crystal & space group & theory & volume [Å³/atom] \\
\hline
KBi & Pmma & vdW-DF-cx & 34.2 \\